DFT results

Compound	Space group	Functional	D_calc [g/cc]	E_hull (compound itself excluded from the hull) [meV per atom]	Cohesive energy [eV per atom]	DOS(EF) [per eV per atom]
NiPtHg4	P4/mmm, #123	DFT-r2SCAN	13.94	105	2.05	0.40